Calculated properties

Q: What does DD-r2SCAN give for interstitial F next to interstitial O in diamond cubic Si in Fd-3m (net spin 0 μB at charge +1 and 1 μB at charge 0) (remark: one charge is never the lowest (negative U); from an extrapolated curve; such barriers missed their lab check, and real ones can be far lower)?
A: The classical activation energy for electron capture at charge +1, from the CC diagram is 0.03 eV, the non-radiative electron-capture barrier by Marcus theory, starting from charge state +1 is 0.04 eV and the nonradiative hole capture barrier in the Marcus approximation, charge state 0 before capture is 0.19 eV.

Q: What does optB86b-vdW on r2SCAN geometries give for beryllium diffusion via vacancies in NbN in P6̄m2 (N-substitutional, in a pair with V_N, rich limits at Δμi = 0 or zero vacancy formation energy, whichever is reached first, without other compounds) (remark: the same calculation in r2SCAN missed its lab check; diffusion in real samples may be far faster)?
A: The activation energy of diffusion with equilibrium vacancies, Nb-rich is 4.59 eV and the activation energy of diffusion with equilibrium vacancies, N-rich is 7.26 eV.

Q: What does DD-r2SCAN give for a nitrogen interstitial in α-Al₂O₃ (total magnetic moment 2 μB for q = +1 and 1 μB for q = 0) (remark: the same atoms are lower as another defect; such values missed their lab check)?
A: The Franck–Condon shift dFC in charge state +1, from the geometry of charge state 0 is 1.69 eV and the Franck–Condon shift dFC in charge state 0, from the geometry of charge state +1 is 2.35 eV.

Q: What does r2SCAN on HSE06 geometries give for a nitrogen atom occupying an oxygen lattice site complexed with a nitrogen atom occupying an oxygen lattice site in tetragonal GeO₂ (charge 0, spin 1, about C2h symmetry, nucleus: Ge with 5 O at 1.86 to 1.92 Å and 1 N at 1.91 Å, 1.91 Å from the atom with the most spin, mean of 4 alike) (remark: the isotropic part lacks core polarization)?
A: The ⁷³Ge isotropic HF parameter a is 9.44 MHz and the ⁷³Ge axial hyperfine parameter b (defined by A∥ = a + 2b) is 0.27 MHz.

Task: estimate the r²SCAN result for an O dangling bond (backed by one Si) with added F near the interface of SiO2 on Si0.75Ge0.25(001) strained to Si (5.4 Å into the amorphous SiO2 from interface 1) (remark: one site in one model; shallow levels aren't counted; a lower structure may be missing; the passivant doesn't stay bonded at the defect; the defect moves or rebonds away from this site).
Answer: stable charge state for EF from EV to EC in Si₀.₇₅Ge₀.₂₅ -1 e

Task: estimate the RPBE//rev-vdW-DF2 result for BHCl₂ on the (100) surface of rhodium (remark: the same calculation in rev-vdW-DF2 missed its lab check).
Answer: adsorption energy, with more negative values meaning stronger binding -0.92 eV and formation energy relative to HCl(g), BH₃(g) and H₂(g) -2.54 eV

Task: estimate the RPBE//rev-vdW-DF2 result for the reaction Mo((CH3)3CN)2(N(CH3)2)2* → Mo((CH3)3CN)2(CH3NCH2)(N(CH3)2)* + H* on Mo(321) precovered with 7.8 H per nm² (in-plane cell area 1.67 nm²).
Answer: apparent activation energy relative to the gas-phase reactant 1.06 eV

Q: What does rev-vdW-DF2 give for the reaction Al(N(CH3)2)2* + ZrI4* → Al(N(CH3)2)2I* + ZrI3* on Al-terminated D023-ZrAl3(110) (remark: this method puts whole depositions too far uphill)?
A: The energy of reaction with all species adsorbed separately is 0.16 eV.

Q: What does HSE06 on r2SCAN geometries give for an In atom (bonded to 5 O; 3.17 Å from the defect) at an O vacancy holding two H (charge 0; as two H on metals; the missing O was bonded to 1 In, 1 Ga and 2 Zn; nearest metals Ga at 1.6 Å, Zn at 1.9 Å, In at 2.5 Å, Zn at 2.7 Å and Zn at 3.4 Å) in In-Ga-Zn oxide (amorphous, 4:2:3 metal atomic ratio) (remark: such values missed their lab check, which had only other elements; a learned potential made the glass; the sign means little, as η is near 1)?
A: The ¹¹⁵In NMR quadrupolar coupling parameter C_Q is -161 MHz.

Q: What does B3LYP-D4/C-PCM give for the second transition state in the aqueous cleavage of the Si-N bond of SiF3-NHBH2 (a cluster model of SiBN) by acid hydrolysis with H3O⁺ (3 further explicit waters, etchant at 1 mol/L, associative path; at this point: Si-O forms)?
A: The Si–N distance to the leaving group is 1.732 Å, the abs(ν_imag) is 79 1/cm, the incipient Si–O bond length is 3.077 Å and the ∠(incoming group···central atom–leaving group) is 180 degrees.

Task: estimate the HSE06-D3(BJ) on r2SCAN+rVV10 geometries result for a bilayer of H-WSeTe (Se-W-Te from the bottom) on H-WSeTe (Te-W-Se from the bottom) midway between AbA BaB and AbA CbC stacking (bottom-up stacking notation, uppercase anions) (remark: not checked against measurements; sensitive to the layer spacing, which this method didn't relax).
Answer: total energy referenced to the AbA BaB-stacked structure 35.08 meV per unit cell

Task: estimate the HSE result for a selenium atom occupying an oxygen lattice site in wurtzite ZnO (total magnetic moment 0 μB for q = +2 and 1 μB for q = +1).
Answer: mass-weighted structural difference ΔQ = (Σ mi ΔR_i²)^½ between charge states +2 and +1 9.25 amu^½ Å and ΔR_max between charge states +2 and +1 0.99 Å